Calculated properties

| Crystal | Space group | System | Functional | Shortest distance from Ru to the nearest Ru [Å] | Shortest distance from Ru to the nearest Sc [Å] | Shortest distance from Ru to the nearest Al [Å] | Shortest distance from Sc to the nearest Sc [Å] | Shortest distance from Sc to the nearest Al [Å] | Shortest distance from Al to the nearest Al [Å] |
|---|---|---|---|---|---|---|---|---|---|
| Al3Sc | Pm-3m | randomly placed Ru atoms on Al sites, 12.0 per 100 lattice sites, or 16% of the Al sites | PBEsol | 2.88 | 2.63 | 2.58 | 3.64 | 2.72 | 2.66 |